BaCaSnF8 (Cm) was studied in HSE06 (remark: doubtful: it includes the strain energy of another functional's geometry), where its ΔH_mix relative to Ca2SnF8 (C2/m) and Ba2SnF8 (C2/m) equals 19.75 meV/atom.